- delafossite CuInO2 [R-3m, rhombohedral], Gd dopant on an In site, 1 in 7: SCAN+rVV10 cell spin magnetic moment 7 μ_B, highest spin magnetic moment among all atomic sites 6.827 μ_B
- ZrPd2Sb [P63/mmc, hexagonal], As dopant on a Sb site, 1 in 8: MACE-MPA-0 (machine-learned potential) ΔE_sub 0.3 eV